Calculated properties

formula  symmetry  system  functional  remark  result
CoSi2  Fm-3m  free-standing 0.92 nm thick (111) film, 9 atomic layers, both faces Si-terminated and cut 0.77 Å above the next Co layer, 300 K, current along [10-1], by projection on atomic spheres  DFT (r2SCAN)  -  proportion of the total ballistic conductance G_bal in atomic plane 1 from the top (a plane of silicon) 5.1 %; proportion of the total ballistic conductance G_bal in atomic plane 2 from the top (a plane of cobalt) 27.7 %; proportion of the total ballistic conductance G_bal in atomic plane 3 from the top (a plane of silicon) 3.3 %; proportion of the total ballistic conductance G_bal in atomic plane 4 from the top (a plane of silicon) 3.2 %; proportion of the total ballistic conductance G_bal in atomic plane 5 from the top (a plane of cobalt) 21.3 %
diamond cubic Si  Fd-3m  interstitial Si, charge -1, spin 1/2, about C2v symmetry, nucleus: Si with 5 Si at 2.35 to 2.46 Å, 2.46 Å from the atom with the most spin, mean of 2 alike  hybrid DFT (HSE06)  probably depends on the cell's size; sensitive to the k-mesh; the isotropic part lacks core polarization  ²⁹Si HFC Axx (principal value of smallest magnitude) 21.8 MHz; ²⁹Si hyperfine parameter A2 (principal values ordered by magnitude) 22.8 MHz; ²⁹Si HF tensor principal value Aii (largest in magnitude) 24.3 MHz
product complex of the gas-phase silylation Nb((CH3)3CN)(N(CH3)2)3 + Si2H6 → Nb((CH3)3CN)(N(CH3)2)2(SiH3) + SiH3N(CH3)2  -  total electron spin 0  ωB97M-V//ωB97X-D3(BJ)  not checked against measurements  relative enthalpy at 298 K (vs. separated reactants) -12.6 kJ mol⁻¹
amorphous In-Ga-Zn-O (In:Ga:Zn = 1:1:2)  -  Ga atom (bonded to 4 O at 1.82 to 1.90 Å), no defects, quench #6  DFT (r2SCAN)  such values missed their lab check; a learned potential made the glass  ⁷¹Ga C_Q -23.2 MHz; asymmetry parameter η of the electric field gradient tensor 0.55
GaAs(110), with one OH on each top Ga and one H on each top As  -  etch step *Ga + *AsH2 + HCl(g) → *Ga-Cl + AsH3(g) (HCl turning AsH2 into AsH3; once the site has reacted with 1 HCl), in-plane supercell area: 1.35 nm2  RPBE//r²SCAN+rVV10  not checked against measurements; a barrierless path may exist; a higher saddle may lie on the way; a lower path may exist; a surface atom is also pulled from its site; other bonds change too; the saddle covers only a later part of the step; the surface is metastable, as it has a lower form  Ea from the adsorbed state 0.94 eV
Ga-substituted rutile TiO2 (8-f.u. supercell, 2 Ga_Ti, 1 oxygen vacancy)  -  (110) epilayer, +2% biaxial strain, most stable atomic arrangement identified, sp. gr. P1  DFT (PBEsol)  not checked against measurements; for one orientation of the dopants  strain-induced energy change ΔE from the zero-stress state 27.5 meV per formula unit; average in-plane stress (tensile positive) 6.6 GPa
yttrium- and gadolinium-doped Pca2_1 HfO2 with the two dopants on 6.25% and 6.25% of the cation sites respectively and 3.12% of the O sites vacant for charge compensation  -  no applied stress, random alloy modelled by one Hf28Y2Gd2O62 SQS, single-domain, axis convention: 1 the longest axis, 3 parallel to P on the fluorite-referenced branch  DFT (PBEsol)  not checked against measurements  e33 -0.76 C m⁻²; e31 -0.31 C m⁻²; e32 -1.05 C m⁻²; e15 0.16 C m⁻²; e24 0.67 C m⁻²
AlMe3 adsorbed on Ru(0001), with a full layer of H in fcc hollows  -  molecular adsorbate, areal density 0.99 nm⁻²  RPA@PBEsol//r²SCAN+rVV10  not checked against measurements; counts from the monomer, though the vapour can be largely dimers  ΔE_ads (negative means binding) -0.38 eV
alpha-MoB  -  DFT-r2SCAN optimised crystal structure  HSE06 + Boltzmann transport with a constant mean free path  the same calculation in r2SCAN missed its lab check  normal Hall coefficient at 295 K (low field along a, negative for n-type conduction) -1.11 ×10⁻¹⁰ m³/C; weak-field ordinary Hall constant at 295 K for a c-axis field (positive if hole-like) -0.596 ×10⁻¹⁰ m³/C; directionally averaged low-field Hall coefficient R0 at T = 295 K -0.938 ×10⁻¹⁰ m³/C
Cu2O(111) (clean surface)  -  Cl atom (bonded to Cu of the surface) of the adsorbed product of the step HfCl4 → HfCl3* + Cl*, 0.81 nm⁻² coverage  r²SCAN ΔSCF on r²SCAN+rVV10 geometries  its lab check passed, but had no case like this; another termination may be more stable; the surface is metastable, as it has a lower form; the product may have lower forms; less sure, as electrons probably drifted into a level that the hole pulls down  Cl 2p3/2 core ionization energy (relative to the vacuum level of the surface with no adsorbate, calibrated using one experimental peak) 202.44 eV
gas-phase reaction WOCl4(PH3) → WOCl4 + PH3  -  -  a collision-limit estimate on ωB97M(2)//PBE0-D3(BJ)  not checked against measurements  log10 of the upper limit to the high-pressure-limit rate constant (s⁻¹) at 200 °C 12.5
non-crystalline InGaZnO4  -  Ga atom (neighbours O at 1.86, 1.88, 1.95, 2.01 and 2.02 Å; nearest metal Zn at 2.79 Å; 2.38 Å from the defect) at an O vacancy (charge +2; the missing O was bonded to 1 In, 2 Ga and 1 Zn; nearest metals In at 2.3 Å, Zn at 2.3 Å, Ga at 2.4 Å, Ga at 2.7 Å and Ga at 2.9 Å)  DFT (r2SCAN)  not checked against measurements; a learned potential made the glass; includes a lasting rearrangement of the glass; without the cell's charged background, about 0.2 eV higher per unit of positive charge; with the core hole its sign may differ  initial-state contribution to the Ga 1s binding energy shift from the average over Ga atoms in the defect-free film -0.11 eV; initial-state ΔBE(Ga 1s) vs. the same atom without the defect 0.35 eV
HF-adsorbed fluorinated w-ZnO(10-10) (rearranged, with surface F, 6.0 HF/nm²)  -  in-plane supercell area: 1.34 nm2  r²SCAN+rVV10  a rebuilt layer, which a real surface needn't reach  average Bader partial charge on added F with 3-fold Zn coordination and at least one bonded Zn more than 0.6 Å above it -0.79 e; mean bonded F–Zn interatomic distance for introduced fluorine (coordinated by 3 Zn, at least one exceeding its height by more than 0.6 Å) 2.110 Å
amorphous In-Ga-Zn oxide (In:Ga:Zn = 1:3:2)  -  O vacancy (charge +1)  DFT (r2SCAN)  not checked against measurements; a learned potential made the glass; such forms are almost never the stable ones; some sites may ionize in a larger cell  total In, Ga and H hyperfine broadening of the ESR signal (1σ), average of 35 sites 148.9 mT; square root of the second central moment of the full In, Ga and H EPR hyperfine pattern, minimum over 35 sites 34.9 mT; greatest overall electron spin resonance rms line width due to In, Ga and H hyperfine structure among 35 sites 495.9 mT; 1σ variation in the total rms hyperfine broadening of the ESR spectrum by In, Ga and H nuclei over 35 sites 137.5 mT
L12 TaRh3  -  -  hybrid DFT (HSE06)  not checked against measurements  Fermi surface area (both spin channels included) 26.9 Å⁻²; average carrier speed at the Fermi level 7.78 ×10⁵ m/s; N(EF) 0.338 states/(eV atom)
Σ53 (720)[001] symmetric tilt grain boundary in fcc Rh  -  -  r²SCAN + Landauer transport  this method missed its lab check; may not be converged  RA 0.458 fΩ m²; 1 − T̄ (T̄ = mean electron transmission probability) 52.0 %; Landauer conductance divided by cross-sectional area 1.134 ×10¹⁵ S/m²
polar orthorhombic (Pca21) ZrO2 with S on 3.12% of the anion sites  -  no external stress, supercell composition Zr32O62S2  r²SCAN+rVV10  not checked against measurements  a-axis length 5.302 Å; unit-cell dimension along the b axis 5.096 Å; unit-cell edge c 5.096 Å
bare Co(0001)  -  inhibitor layer of acetic acid (bound by AcOH → C2H3O2* + ½ H2), 1.47 nm² cell  rev-vdW-DF2//r²SCAN+rVV10  r2SCAN+rVV10 missed its lab check on layers' densities and losses  reaction energy per added molecule from 4.8 to 5.4 per nm² -1.03 eV; reaction energy per added molecule from 5.4 to 6.1 per nm² -0.84 eV; reaction energy per added molecule from 6.1 to 6.8 per nm² -0.23 eV; reaction energy per added molecule from 6.8 to 7.5 per nm² 0.04 eV
gaseous CF3OH  -  name: trifluoromethanol  binary-encounter-Bethe (BEB) theory on Hartree-Fock orbitals with an ωB97M-V threshold  not checked against measurements  electron kinetic energy at the ionisation cross-section peak (E_peak) 122 eV
bare anatase TiO2(101)  -  ordered monolayer of the thiol C2H6S (R-SH → RS* + H*, R = ethyl, H* on a surface anion)  BEEF-vdW on rev-vdW-DF2 geometries  this kind of calculation missed its lab check; at one density or more, protons moved, so the layer isn't quite the equation's product  surface coverage that minimizes the energy per molecule (out of 2.58, 3.45 and 5.17) 2.58 molecules/nm²
nitrogen-decorated oxygen vacancy close to the a-Al2O3/bixbyite-In2O3(001) interface  -  7.3 Å from interface 1, on the bixbyite In2O3 side  HISS  one site in one model; the same calculation in HSE06 missed its lab check  +2/0 transition level above the VBM of bixbyite In2O3 2.07 eV; 0/-1 transition level above the VBM of bixbyite In2O3 2.54 eV
dissociation of gaseous ReO3(OH) into ReO3 and OH  -  -  PBE0-D3(BJ)//ωB97X-D3(BJ)  not checked against measurements  bond dissociation energy D_0 4.56 eV
As substituting for Si at the coincidence interface of C54 TiSi2(001) with bcc Ta(110)  -  most stable site, one solute atom per 1.18 nm², matched at 6:15 surface cells, rotated by 10.7°, Ta strained by 1.6% and 0.2%, with a the shortest axis and c the longest  DFT (r2SCAN)  an idealized interface, with no sites tried inside the Ta  smallest As-Ta spacing around the As solute 2.62 Å; smallest As-Ti spacing around the As solute 2.62 Å; smallest As-Si spacing around the As solute 3.03 Å; As solute charge from Bader analysis -1.17 e; volume of the Voronoi polyhedron around the As solute 17.0 Å³
AlFI* → AlI* + F* on Al/Ir-terminated IrAl(110)  -  -  rev-vdW-DF2  -  Al–F distance in the transition state, breaking bond 3.13 Å; TS imaginary mode frequency with a frozen slab (absolute value) 26 cm-1; net QTAIM charge on the adsorbate in the transition state 0.22 e; ΔZPE‡ (forward) -0.02 eV
zinc-blende Si0.5Ge0.5  -  migration of the Hf interstitial, an ordered alloy, path: the lowest for long-range travel, charge +1  hybrid DFT (HSE06)  a change of spin could lower the barrier; not checked against measurements  lowest principal value of the elastic dipole difference, saddle point minus orientation-averaged ground state (positive = expansive) 1.6 eV; middle principal value of the elastic dipole difference between the transition state and the orientational average of the ground state, positive for expansion 8.8 eV; largest eigenvalue of ΔPij = Pij(saddle) − ⟨Pij(ground state)⟩ averaged over orientations (positive for lattice expansion) 8.8 eV
film of SiO2 on (001) Si0.75Ge0.25 fully strained to Si  -  Si atom (bonded to 1 H at 1.51 Å and 4 O at 1.71 to 1.74 Å; bonded to the added H; 3.2 Å into the amorphous SiO2 from the interface) at interstitial H (charge -1; 4.3 Å into the amorphous SiO2 from the interface) in a stack  PBEsol ΔSCF on HSE06 geometries  atoms' shifts narrowly missed their lab check; one small model of the interface; the alloy is an ordered stand-in; the frozen core made Si's shifts 12% too large in test molecules  defect-induced shift in the Si 2p binding energy of the same atom -1.99 eV; initial-state Si 2p binding energy shift relative to the same atom in the defect-free structure -1.71 eV; screening part of the defect-induced Si 2p core-level shift (same atom, with vs. without the defect) -0.28 eV
the reaction RuH2(PF3)4* → RuH2(PF3)3* + PF3* on Ru/Si-terminated CsCl-type RuSi(110)  -  -  r²SCAN+rVV10//rev-vdW-DF2  the same calculation in rev-vdW-DF2 missed its lab check  activation energy from the adsorbed reactant 0.23 eV; TS energy vs. gas-phase reactant -0.92 eV
gas-phase reaction SiHMe3 + HF → SiMe3F + H2  -  -  PBE0-D3(BJ)  not checked against measurements; the barrier from the reactants' complex may be much higher  Δ‡H (one step, 298 K, from separated reactants) 109.0 kJ mol⁻¹; S(TS) − ΣS(separated reactants) at 298 K and 1 bar, one step -133 J/(mol K)
Mo(CO)2/Mo(110)  -  -  rev-vdW-DF2  -  d_min(Mo_ads-Mo_surf) 2.44 Å; shortest adsorbate-to-substrate C–Mo bond distance 2.12 Å; shortest adsorbate-to-substrate O–Mo bond distance 2.08 Å; intramolecular Mo–C bond length of the adsorbed species 2.10 Å; intramolecular C–O bond length of the adsorbed species 1.31 Å
In2O3 in its bulk form  Ia-3  etch reaction 1/2 In2O3(s) + 3 HCl(g) + CH3CN(g) → InCl3(CH3CN)(g) + 1.5 H2O(g)  HSE06-D3(BJ)//r²SCAN+rVV10  only r2SCAN+rVV10 has a lab check's verdict; the last uptake includes an O atom's return to its site  overall reaction energy, normalised to the number of atoms removed -1.23 eV
bare (100)-oriented TiN surface  -  ordered monolayer of the thiol C12H26S (R-SH → RS* + ½ H2, R = dodecyl), packing density 4.48 molecules/nm², 2 per supercell  optB88-vdW on rev-vdW-DF2 geometries  not checked against measurements; noisy by about 0.05 eV  substrate work function before coating 3.18 eV
short-circuited TiN(111)/Hf0.5Zr0.5O2(001)/TiN(111) capacitor with a polar Pca2_1 film and Ti-terminated electrodes  -  8 cation planes thick, ordered alloy, rock-salt TiN strained to fit the film, abrupt single-domain model, polarization counted from cubic fluorite, with 1 O added for each outermost cation at its top interface, polarized away from the top interface  spin-polarized r²SCAN+rVV10 on geometries relaxed without spin  the same calculation in HSE06 missed its lab check; the film became distorted at an interface  n-type SBH (polarization away from the interface) 1.46 eV; electron Schottky barrier height with polarization pointing toward the interface 0.44 eV; φBp at the interface where P points from the electrode into the film 3.10 eV; hole barrier Φh at the interface with positive bound polarization charge 4.11 eV